First-principles data

r²SCAN run on zirconium nitride (Fm-3m), compressive loading in the [110] direction, uniaxial stress state finished: bond distance r_Zr–N (bond stretched most by the load, compressive strain 0%) = 2.293 Å, bond distance r_Zr–N (bond stretched most by the load, compressive strain 0.8%) = 2.295 Å, bond distance r_Zr–N (bond stretched most by the load, compressive strain 2%) = 2.299 Å, bond distance r_Zr–N (bond stretched most by the load, compressive strain 4%) = 2.304 Å, bond distance r_Zr–N (bond stretched most by the load, compressive strain 6%) = 2.308 Å, bond distance r_Zr–N (bond stretched most by the load, compressive strain 8%) = 2.309 Å